DFT results

r2SCAN predicts that the (111̄) facet of SnGe₂O₆ [C2/c] has a surface energy of 0.91 J/m2.
r2SCAN predicts that ZnCo₃S₄ [P3m1] has a volume per atom of 18.5 A^3/atom.
r2SCAN gives PtSnO₄ [Pmn2₁] a D_calc of 8.13 g/cc, a ΔE vs. competing phases of 90 meV/atom and a cohesive energy Ec of 4.54 eV per atom.
PBEsol predicts that CoNiSi4 [P4/mmm] has a rigidity modulus of 83 GPa and a tensile modulus of 215 GPa.